Calculated properties

r²SCAN run on ZrTaMo in Imma finished: unsigned quadrupole coupling constant (QCC) of Ta = 470 MHz, maximum tantalum nuclear quadrupole resonance (NQR) frequency = 94.4 MHz, principal component of the electric field gradient at the molybdenum site = 4.53 ×10²¹ V/m², EFG asymmetry (Mo) = 0.36, unsigned quadrupole coupling constant (QCC) of Mo = 2.41 MHz, maximum molybdenum nuclear quadrupole resonance (NQR) frequency = 0.705 MHz
r²SCAN run on YPdCuSi₂ in I-4m2 finished: per-atom electron population of the occupied Si(3p) states = 3.1, band center ε_3p − EF of occupied Si states = -3.60 eV
r²SCAN run on Na2Cu2Se3 in C2/m finished: per-atom electron population of the occupied Cu(3d) states = 9.7, band center ε_3d − EF of occupied Cu states = -2.28 eV, per-atom electron population of the occupied Se(4p) states = 4.9, band center ε_4p − EF of occupied Se states = -2.97 eV
r²SCAN run on Y2NiRh3Ge4 in P-4m2 finished: μ_0M_s = 0.033 T, electron spin polarisation at εF = 2 %
r²SCAN run on InCrS₂ in Cm finished: E_above_hull = 32 meV/atom, E_coh = 3.75 eV/atom, calculated density = 4.43 g/cm³
HSE06 run on CeBiOSe₂ in P4/nmm finished: computed electronic band gap = 0.00 eV
GW (G0W0@r²SCAN) run on K₂GeAs₂ in Ibam finished: computed direct band gap = 2.09 eV, renormalisation factor Z at the valence-band maximum = 0.75, quasiparticle weight at the conduction band minimum = 0.77, computed band gap with SOC = 1.97 eV, computed minimum direct band gap with spin-orbit coupling = 2.09 eV
r²SCAN run on Na₂Rh₃O₆ in C2/m finished: orbital-resolved DOS at EF for Rh 4d (eV⁻¹ per Rh atom) = 0.73, orbital-resolved DOS at EF for O 2p (eV⁻¹ per O atom) = 0.20
r²SCAN run on Rh₂Zn₅ in R-3m finished: principal component of the electric field gradient at the rhodium site = -2.54 ×10²¹ V/m², EFG asymmetry (Rh) = 0.00
r²SCAN run on Mo₃SnN in Pm-3m finished: computed electronic band gap = 0.00 eV
r²SCAN run on YPdTeO₆ in P-31c finished: modulus of the Pd atomic spin moment with SO coupling = 0.57 μ_B
r²SCAN+rVV10 run on Ba₃SrCu₄ in P3m1 finished: mean Bader basin volume V_Bader of Ba = 43.9 Å³, mean Bader basin volume V_Bader of Sr = 38.5 Å³, mean Bader basin volume V_Bader of Cu = 24.8 Å³